Simulation summary

Calculations on Mn4Se3S (P-43m) with GAM (remark: not the ground state) yield an energy of formation of -0.64 eV per atom.
With TPSS, we obtain for Cs2PdNiH6 (P-3m1, #164) (remark: doubtful: it includes the strain energy of another functional's geometry) an energy of formation of -0.14 eV per atom.